GaPtDy (Pnma) | DFT (r2SCAN) | plasma frequency: 4.13 eV | rms Fermi velocity ⟨v_F²⟩^(1/2): 5.04 ×10⁵ m/s | figure of merit ρ0λ: 15.4 ×10⁻¹⁶ Ω m² | lowest free-carrier plasma energy: 3.43 eV | maximum plasma frequency: 4.50 eV | product of resistivity and electron mean free path along the most favourable axis: 12.6 ×10⁻¹⁶ Ω m²
GaPt3Mn (C2/c) | DFT (r2SCAN) | plasma frequency: 3.71 eV | rms Fermi velocity ⟨v_F²⟩^(1/2): 4.78 ×10⁵ m/s | figure of merit ρ0λ: 18.1 ×10⁻¹⁶ Ω m² | lowest free-carrier plasma energy: 3.40 eV | maximum plasma frequency: 4.16 eV | product of resistivity and electron mean free path along the most favourable axis: 14.6 ×10⁻¹⁶ Ω m²
PtCaSr (Pnma) | DFT (r2SCAN) | plasma frequency: 2.46 eV | rms Fermi velocity ⟨v_F²⟩^(1/2): 4.73 ×10⁵ m/s | figure of merit ρ0λ: 39.9 ×10⁻¹⁶ Ω m² | lowest free-carrier plasma energy: 2.37 eV | maximum plasma frequency: 2.51 eV | product of resistivity and electron mean free path along the most favourable axis: 38.1 ×10⁻¹⁶ Ω m²
AlCuNiCa (R3m) | DFT (r2SCAN) | plasma frequency: 5.79 eV | rms Fermi velocity ⟨v_F²⟩^(1/2): 6.77 ×10⁵ m/s | figure of merit ρ0λ: 10.8 ×10⁻¹⁶ Ω m² | lowest free-carrier plasma energy: 3.36 eV | maximum plasma frequency: 6.69 eV | product of resistivity and electron mean free path along the most favourable axis: 8.31 ×10⁻¹⁶ Ω m²
Zn2Pd3Ba3 (Cmcm) | DFT (r2SCAN) | plasma frequency: 2.39 eV | rms Fermi velocity ⟨v_F²⟩^(1/2): 3.71 ×10⁵ m/s | figure of merit ρ0λ: 33.5 ×10⁻¹⁶ Ω m² | lowest free-carrier plasma energy: 1.96 eV | maximum plasma frequency: 2.79 eV | product of resistivity and electron mean free path along the most favourable axis: 25.5 ×10⁻¹⁶ Ω m²
ordered MgGa0.8Al0.2 (P4/mmm) | DFT (r2SCAN) | plasma frequency: 8.99 eV | rms Fermi velocity ⟨v_F²⟩^(1/2): 13.0 ×10⁵ m/s | figure of merit ρ0λ: 8.34 ×10⁻¹⁶ Ω m² | lowest free-carrier plasma energy: 7.91 eV | maximum plasma frequency: 9.49 eV | product of resistivity and electron mean free path along the most favourable axis: 7.67 ×10⁻¹⁶ Ω m²
Ga3RhCo2Hf3 (P-62m) | DFT (r2SCAN) | plasma frequency: 2.82 eV | rms Fermi velocity ⟨v_F²⟩^(1/2): 2.76 ×10⁵ m/s | figure of merit ρ0λ: 18.2 ×10⁻¹⁶ Ω m² | lowest free-carrier plasma energy: 2.40 eV | maximum plasma frequency: 3.51 eV | product of resistivity and electron mean free path along the most favourable axis: 12.0 ×10⁻¹⁶ Ω m²
NbTi2Hf (P4/mmm) | DFT (r2SCAN) | plasma frequency: 3.60 eV | rms Fermi velocity ⟨v_F²⟩^(1/2): 3.19 ×10⁵ m/s | figure of merit ρ0λ: 13.1 ×10⁻¹⁶ Ω m² | lowest free-carrier plasma energy: 3.26 eV | maximum plasma frequency: 3.75 eV | product of resistivity and electron mean free path along the most favourable axis: 11.7 ×10⁻¹⁶ Ω m²
In3Pt2PdLa3 (P-62m) | DFT (r2SCAN) | plasma frequency: 3.43 eV | rms Fermi velocity ⟨v_F²⟩^(1/2): 3.51 ×10⁵ m/s | figure of merit ρ0λ: 17.4 ×10⁻¹⁶ Ω m² | lowest free-carrier plasma energy: 2.94 eV | maximum plasma frequency: 4.24 eV | product of resistivity and electron mean free path along the most favourable axis: 10.8 ×10⁻¹⁶ Ω m²
AuMgSr6 (Amm2) | DFT (r2SCAN) | plasma frequency: 2.08 eV | rms Fermi velocity ⟨v_F²⟩^(1/2): 2.98 ×10⁵ m/s | figure of merit ρ0λ: 36.9 ×10⁻¹⁶ Ω m² | lowest free-carrier plasma energy: 1.86 eV | maximum plasma frequency: 2.36 eV | product of resistivity and electron mean free path along the most favourable axis: 29.2 ×10⁻¹⁶ Ω m²
CuTi4N2 (Cmcm) | DFT (r2SCAN) | plasma frequency: 3.01 eV | rms Fermi velocity ⟨v_F²⟩^(1/2): 2.93 ×10⁵ m/s | figure of merit ρ0λ: 16.6 ×10⁻¹⁶ Ω m² | lowest free-carrier plasma energy: 2.56 eV | maximum plasma frequency: 3.69 eV | product of resistivity and electron mean free path along the most favourable axis: 11.5 ×10⁻¹⁶ Ω m²
GaSc4SiC2 (P-6m2) | DFT (r2SCAN) | plasma frequency: 4.41 eV | rms Fermi velocity ⟨v_F²⟩^(1/2): 6.55 ×10⁵ m/s | figure of merit ρ0λ: 21.4 ×10⁻¹⁶ Ω m² | lowest free-carrier plasma energy: 0.33 eV | maximum plasma frequency: 5.40 eV | product of resistivity and electron mean free path along the most favourable axis: 14.3 ×10⁻¹⁶ Ω m²